DFT results

## MgCd2SeTe2 in P3m1
GW (G0W0@LDA) results
calculated electronic band gap: 1.5 eV

## Ta2TiCo9 in P-3m1, -1.5% (0001) biaxial strain
EAM (force field) results
remark: without LO-TO splitting
maximum zone-center phonon frequency (no LO-TO splitting): 363 cm-1

## hexagonal Mn3Ge in P6_3/mmc, +2.4% (11-20) biaxial strain
PBEsol results
density of states within about 0.2 eV of the Fermi energy: 1.206 states/eV per atom
degree of spin polarisation around E_F: 37.50 %
largest local magnetic moment (spin contribution): 1.568 μB
strain energy: 13.54 meV per atom
mean in-plane stress σ_∥ (positive = tensile): 8.207 GPa
expt.: unstrained Mn3Ge (D0_19, P63/mmc): ordered moment = 2.4 μB (for Mn, 77 K, composition Mn3.4Ge)

## KAuCl2 in C2/m
PBEsol results
cell volume per atom: 38 Å³/atom

## GeSi4C5 in P3m1, with the lattice vectors of SnSi4C5
LDA results
calculated direct band gap: 2.827 eV

## MoV2C2 in R-3m
PBEsol results
cell volume per atom: 11 Å³/atom

## CaSiTeO6 in P-6c2
PBEsol results
softest optical mode frequency at q = 0 (negative if unstable): 61.42 cm-1
average high-frequency dielectric constant: 3.489
n_∞ (orientational average): 1.868
signed birefringence (n_ε − n_ω): -0.179

## SbI3Br2Cl6 in P-1, under 3 GPa
MS0 results
calculated direct band gap: 1.356 eV

## ZrPtPb in F-43m
PBEsol results
cell volume per atom: 22 Å³/atom

## PbGe3Te8 in P422
PBEsol results
ΔH_f: 0.0 eV atom⁻¹

## LiCuAl2O4 in R-3m, 1 + 1 superlattice
rSCAN results
remark: doubtful: it includes the strain energy of another functional's geometry
ΔH_f: -2.6 eV atom⁻¹

## GaAl2B2N5 in Cm, [001], [010] shear strain component = +1.8%
PBEsol results
strain energy: 1.574 meV per atom
σ_shear: 3.241 GPa